crystal	space group	case	theory	remark	result
Ga4TiO8	C2/m	interstitial H	r2SCAN with HSE06 band edges	further charges may be stable	unpaired electrons (charge +1) 0.00; unpaired electrons (charge 0) 1
monoclinic silver selenite	P2_1/c	Cl_O, reduced coordinates (0.27, 0.53, 0.31), position 4e	r2SCAN with HSE06 band edges	-	unpaired electrons (charge +1) 0.00; unpaired electrons (charge 0) 1; unpaired electrons (charge -1) 0.00
pseudobrookite-type magnesium dititanate	-	V_O, 8f lattice site located at 0, 0.05, 0.11	r2SCAN with HSE06 band edges	further charges may be stable	unpaired electrons (charge +2) 0.00; unpaired electrons (charge +1) 1; unpaired electrons (charge 0) 0.00
monoclinic ordered Mg0.25Zn0.75O	Cm	N_O, 2a site at (0.31, 0, 0.3)	r2SCAN with HSE06 band edges	-	unpaired electrons (charge +1) 2; unpaired electrons (charge 0) 1; unpaired electrons (charge -1) 0.00
parawollastonite (calcium metasilicate)	-	La_Ca, reduced coordinates (0.26, 0.12, 0.6), position 4e	r2SCAN with HSE06 band edges	further charges may be stable	unpaired electrons (charge +1) 0.00; unpaired electrons (charge 0) 1
rhombohedral SrCaNF	R3m	Li_Sr	r2SCAN with HSE06 band edges	further charges may be stable	unpaired electrons (charge 0) 1; unpaired electrons (charge -1) 0.00
Cs3Y(PO4)2	P21	Zr on Y's site, site 2a at 0.16 0.15 0.66	r2SCAN with HSE06 band edges	-	unpaired electrons (charge +1) 0.00; unpaired electrons (charge 0) 1; unpaired electrons (charge -1) 2
hexagonal Bi(BF4)3	P6_3/m	B_i	r2SCAN with HSE06 band edges	further charges may be stable	unpaired electrons (charge +3) 0.00; unpaired electrons (charge +2) 1; unpaired electrons (charge +1) 0.00
corundum-type Mg4Ta2O9	P-3c1	Mg_Ta	r2SCAN with HSE06 band edges	further charges may be stable	unpaired electrons (charge +2) 3; unpaired electrons (charge +1) 0.00; unpaired electrons (charge -2) 1; unpaired electrons (charge -3) 0.00
orthorhombic calcium bismuth tantalate	Cmc2_1	La_Ca	r2SCAN with HSE06 band edges	further charges may be stable	unpaired electrons (charge +1) 0.00; unpaired electrons (charge 0) 1
monoclinic ZnAu2F8	P2_1/c	In_Zn	r2SCAN with HSE06 band edges	-	unpaired electrons (charge +1) 0.00; unpaired electrons (charge 0) 1
Ba3SnTeS4	Cmcm	Al on Sn's site	r2SCAN+rVV10 with HSE06 band edges	further charges may be stable	unpaired electrons (charge 0) 1; unpaired electrons (charge -1) 0.00
monoclinic Ca9CdO10	C2/m	Ca_i	r2SCAN with HSE06 band edges	-	unpaired electrons (charge +2) 0.00; unpaired electrons (charge +1) 1; unpaired electrons (charge 0) 0.00
ZrP2O7	Pnnm	N on O's site, site 2c at 0 0.5 0	r2SCAN with HSE06 band edges	The perfect crystal gains by a distortion that a defect or a carrier set off in another calculation, so it is probably unstable at 0 K, and these numbers are for the undistorted form	unpaired electrons (charge +1) 2; unpaired electrons (charge 0) 1; unpaired electrons (charge -1) 0.00
Cu2MoSe4	P-42m	N on Se's site	r2SCAN+rVV10 with HSE06 band edges	-	unpaired electrons (charge 0) 1; unpaired electrons (charge -1) 0.00
triclinic C9H8O4S	P-1	V_O, Wyckoff 2i, at 0.24 0.61 0.89 in direct coordinates	r2SCAN+rVV10 with HSE06 band edges	-	unpaired electrons (charge 0) 0.00; unpaired electrons (charge -1) 1